Calculated properties

| crystal | system | functional | remark | result |
|---|---|---|---|---|
| free-standing (100) slab of nonpolar orthorhombic (Pbcn) HfO₂ with 6 cation layers | planes indexed using lattice constants 4.9, 5.7, 5.2 Å, after adsorption of 1 H₂O on each face of the 30 Å² cell | r²SCAN+rVV10 | not checked against measurements | change from the bulk in the spacing between cation layers 1 and 2 (counted from the surface, mean of both faces) 0.2 %; change from the bulk in the spacing between cation layers 2 and 3 (counted from the surface, mean of both faces) -0.1 %; change from the bulk in the spacing between cation layers 3 and 4 (counted from the surface, mean of both faces) -0.2 % |
| unsupported 8-cation-layer Hf₀.₅Zr₀.₅O₂ (112) slab cleaved from the tetragonal P42/nmc phase | Miller indices referred to a 3.6 × 3.6 × 5.2 Å cell, alternating Hf and Zr planes, 1 O each replaced by 2 F per surface per 37 Å² cell | r²SCAN+rVV10 | not checked against measurements; the film left that phase as it relaxed, and what it became depends on the search | change from the bulk in the spacing between cation layers 1 and 2 (counted from the surface, mean of both faces) -17.9 %; change from the bulk in the spacing between cation layers 2 and 3 (counted from the surface, mean of both faces) 16.9 %; change from the bulk in the spacing between cation layers 3 and 4 (counted from the surface, mean of both faces) -13.5 %; change from the bulk in the spacing between cation layers 4 and 5 (counted from the surface, mean of both faces) 14.4 % |